DFT results

[rev-vdW-DF2] the reaction Zr(C2H5)Cp2Cl* → ZrCp2Cl* + C2H5* on Al-terminated D023-ZrAl3(110): transition-state Zr–C bond length for the bond being broken = 2.56 Å, TS imaginary mode frequency with a frozen slab (absolute value) = 314 cm⁻¹, net Bader charge of the adsorbate at the transition state = -0.50 e, E_ZPE(TS) − E_ZPE(IS) = -0.03 eV